First-principles data

| crystal | symmetry | system | method | E_surf [J m⁻²] |
|---|---|---|---|---|
| W4Re | No. 12 | (100) slab, t_film = 19.4 Å | PET-MAD-S 1.6 (machine-learned potential) | 3.8 |